Computed values

Within MACE-MPA-0 (machine-learned potential), Ca1 Mg8 Sr3 (P3m1, no. 156) is found to have a polycrystalline transverse sound velocity of 2.690 km/s and a θ_D from elastic constants of 283.7 K.